{"compound": "NbW3S4Se4", "space_group": "Cm, no. 8", "method": "GGA-PBE", "remark": "doubtful: it includes the strain energy of another functional's geometry", "mixing enthalpy with respect to Cm WSSe and Cm NbSSe [meV atom⁻¹]": 6.765}